Calculated properties

crystal; symmetry; theory; result
Na3BiS4 (sodium bismuth sulfide); I-43m; PET-MAD-S 1.6+D3(BJ) (machine-learned potential); frequency of the lowest Γ-point optical mode (negative values denote imaginary frequencies) 59.98 cm^-1
intermetallic Sc5RuAl4; P4/mmm; PBEsol+DMFT; "max. long-lived d moment (PM state) 0.045 Bohr magnetons; largest instantaneous d-electron local moment 1.451 Bohr magnetons; quasiparticle mass enhancement 1/Z 1.006"